We ran r2SCAN meta-GGA on a neutral copper-on-tellurium antisite defect in CuBiOTe [P4/nmm] (32-atom supercell) and found that its electronic density of states near the Fermi level (within about 0.4 eV) is 0.176 states/eV per atom.
We ran DFT (PBEsol) on the (11-20) surface plane of CuTiO2 [R-3m] (5.8 Å thick film) and found that its work function Φ is 3.35 eV.